HSE06 gives the (110) surface plane of TiNb in Pm-3m, cubic (9.1 Å film) (remark: doubtful: it includes the strain energy of another functional's geometry) a surface energy of 1.89 J/m2.
r2SCAN+SOC predicts that a Cd-for-Mg substitution in MgYAu2 in Fm-3m, cubic (1 in 8) has a substitution energy of 0.33 eV.
PBEsol gives the (001) surface plane of NiAu in P4/nmm, tetragonal (13.9 Å film) a density of states within about 0.2 eV of the Fermi level of 1.100 states/eV per atom, a spin polarisation near the Fermi level of -61.87 %, a largest spin moment on one atom of 0.507 μB and an orbital moment of the most magnetic element of 0.054 μB.
r2SCAN gives Pb substituting for Ba (9-fold site) in Ba4Hf3O10 in I4/mmm (1 in 8) a substitution energy of 4.00 eV.
r2SCAN+rVV10 gives the (010) surface plane of Ni2AlP in P21/c, monoclinic (8.2 Å film) a density of states within about 0.2 eV of the Fermi level of 0.500 states/eV per atom.
r2SCAN+rVV10 gives the (010) surface plane of URuB4 in Cmmm, orthorhombic (9.3 Å film) a surface energy of 3.24 J/m2.
SG4 gives the (100) surface plane of Ta5Pt in C2/m, monoclinic (19.3 Å film) a work function of 4.08 eV.
r2SCAN predicts that Ca2MgTl4Al2 in C2/m has a reflectance at 589 nm of 66.64 %, a refractive index at 589 nm of 2.803, an extinction coefficient at 589 nm of 4.376, a refractive index at 193 nm of 0.456 and an extinction coefficient at 193 nm of 1.867.
r2SCAN+D3(BJ) predicts that a free-standing 2D crystal of InGa2Te3 in Cm, monoclinic (2 layers) has a mean electron mass of 0.28 m_e.
MACE-MPA-0+D3(BJ) (machine-learned potential) predicts that a neutral Se-on-Te antisite (next to 1 Ga and 2 In) in InGa7Te2Se6 in P1 (32-atom cell, from the pure elements) has a defect formation energy of -0.66 eV.
PBEsol predicts that ZrNi3S3 in R-3, rhombohedral has a density of states within about 0.4 eV of the Fermi level of 0.749 states/eV per atom, a spin polarisation near the Fermi level of -7.71 % and a largest spin moment on one atom of 0.197 μB.
PBEsol gives a vanadium-for-Nb substitution in NbPd2Al3 in P4/mmm, tetragonal (1 in 4) a substitution energy of 0.45 eV.
r2SCAN+D3(BJ) gives a free-standing 2D crystal of WMo2S5Te in Cm, monoclinic (1 layer) (remark: doubtful) an electron affinity of 3.71 eV.
r2SCAN gives L12 AlCu3 in Pm-3m a computed band gap of 0.00 eV.
MACE-MPA-0 (machine-learned potential) gives the (001) surface of MnPt6Ni5 in P2/m (19.4 Å film) a surface energy of 1.67 J/m2.
HSE06 gives the (010) surface of Sc6Te2Se in C2/m (5.7 Å film) a work function of 3.19 eV.
PBEsol+U predicts that LaCrCl5F in I4mm (remark: doubtful) has a hole mass (harmonic mean over directions) of 1.965 m_e.
MACE-MPA-0 (machine-learned potential) gives MgCdCoAs2O8 in P1, triclinic a bulk modulus of 65 GPa.
WC predicts that a Ge-for-Ni substitution in delta-Al3Ni2 (1 in 12) (remark: doubtful: it includes the strain energy of another functional's geometry) has a substitution energy of 1.90 eV.
r2SCAN+rVV10 predicts that TiNiSi2 in P4/nmm, tetragonal has a computed band gap of 0.00 eV.
r2SCAN predicts that In6Te2SeS12 in I4/m, tetragonal has a computed band gap of 1.81 eV.
HSE12s predicts that a Mn-for-Co substitution (next to 2 Co, 4 Cr and 6 Hf) in HfCrCo in Amm2, orthorhombic (1 in 12) (remark: doubtful: it relaxed to a cell whose proportions differ from the given one's by over 8%) has a density of states within about 0.4 eV of the Fermi level of 0.548 states/eV per atom.
r2SCAN gives Mg4La2PdAu in Amm2, orthorhombic a density of states within about 0.4 eV of the Fermi level of 0.573 states/eV per atom.
PET-OMat-S (machine-learned potential) predicts that CoCuSn6 in R-3, rhombohedral has an energy of formation of 0.06 eV/atom.